DFT results

MoO2I2(ads) → MoO2I(ads) + I(ads) on Mo(321) at a H precoverage of 10.8 nm⁻², 1.11 nm² cell; harmonic transition-state theory on optB88-vdW//rev-vdW-DF2 (remark: the same calculation in rev-vdW-DF2 missed its lab check on clean surfaces' barriers; the layer rearranges into a higher form than its reference, and a lower one may exist; may be too fast, as any rise to the separated fragments isn't counted); log₁₀ of the reaction probability per gas-surface collision at 300 °C, without blocking by the layer 0.0
reaction Rh(C2H4)2(Cp)* → Rh(C2H4)2* + (Cp)* on Rh(111) precovered with 7.6 CO per nm², 1.57 nm² cell; harmonic transition-state theory on r2SCAN+rVV10//rev-vdW-DF2 (remark: the same calculation in rev-vdW-DF2 missed its lab check on clean surfaces' barriers; any barrier to entering the layer is left out; DFT didn't follow the whole path; the slab's lower magnetic state isn't used; may be too fast, as any rise to the separated fragments isn't counted); log₁₀ of the reaction probability per gas-surface collision at 300 °C, without blocking by the layer 0.0
CH3CH(CH3)OH(ads) → CH3CH(CH3)O(ads) + H(ads) on Ru(0001) at a C2H5 precoverage of 4.9 nm⁻², 1.02 nm² cell; harmonic transition-state theory on optB88-vdW//rev-vdW-DF2 (remark: the same calculation in rev-vdW-DF2 missed its lab check on clean surfaces' barriers; the layer has a lower arrangement that the search missed; the search may have missed a lower arrangement of the layer; any barrier to entering the layer is left out; may be too fast, as any rise to the separated fragments isn't counted); log₁₀ of the reaction probability per gas-surface collision at 300 °C, without blocking by the layer -2.8
H2O2(ads) → OOH(ads) + H(ads) on Ir(111) at a CO precoverage of 7.8 nm⁻², 1.03 nm² cell; harmonic transition-state theory on r2SCAN+rVV10//rev-vdW-DF2 (remark: the same calculation in rev-vdW-DF2 missed its lab check on clean surfaces' barriers; the layer rearranges into a higher form than its reference, and a lower one may exist; any barrier to entering the layer is left out); log₁₀ of the reaction probability per gas-surface collision at 300 °C, without blocking by the layer -2.2
dissociation of adsorbed CoH(PF3)4 into adsorbed CoH(PF3)3 and PF3 on Si-terminated CoSi2(111) with 6.1 preadsorbed Co atoms per nm², 1.49 nm² cell; harmonic transition-state theory on optB88-vdW//rev-vdW-DF2 (remark: the same calculation in rev-vdW-DF2 missed its lab check on clean surfaces' barriers; the program warned about an electronic state; no saddle, as the path falls straight to the products; may be too fast, as any rise to the separated fragments isn't counted; further bonds break past the saddle); base-10 logarithm of the reactive sticking coefficient at 300 °C 0.0